Computed values

formula	symmetry	system	functional	density of states within about 0.2 eV of the Fermi energy [states/eV per atom]	E(ε) − E(0) [meV/atom]	half-trace of the in-plane stress tensor (compression negative) [GPa]
orthorhombic Pd₄Au	Immm	+0.5% biaxial strain in the (010) plane	HSEsol	0.915	0.136	0.445